Calculated properties

Task: estimate the r2SCAN result for Hf2S4BrCl3 (space group P1) (remark: doubtful: it includes the strain energy of another functional's geometry).
Answer: excess enthalpy over a mechanical mixture of P-1 HfS2Br2 and P-1 HfS2Cl2 1.876 meV/atom